Simulation summary

According to PET-OMAD-S (machine-learned potential), a (10-10)-oriented surface of As1 Os1 Zr1 (space group P-62m) (slab thickness = 17.0 Å) has a surface formation energy of 2.19 J m⁻².

According to r2SCAN, the (100) surface of Co3PdNi3 (space group I4mm) (5.0 Å film) has a surface formation energy of 2.16 J m⁻².

At the PBEsol level, a (1 1 0)-oriented surface of Co2 Cu2 Ni1 (space group I4mm) (slab thickness = 5.2 Å) shows a surface formation energy of 2.46 J m⁻².

At the r2SCAN level, a (10-10)-oriented surface of Al1 Ir1 Lu1 (space group P-62m) (slab thickness = 12.0 Å) shows a surface formation energy of 1.75 J m⁻².